Simulation summary

Ba3Zr2HfO9 (space group P-3m1), In substituting for Ba (site 2 of 2), 1 in 6 by DFT-PBE (remark: doubtful: the moment doesn't fit the electron count, so bands are partly filled on this k-mesh) => net spin moment of the cell 0.875 μB, largest spin moment on one atom 0.335 μB
ZrSnSe4 (space group No. 12), sheet, 1L by DFT (LDA) => density of states within about 0.2 eV of the Fermi level 0.217 states/eV per atom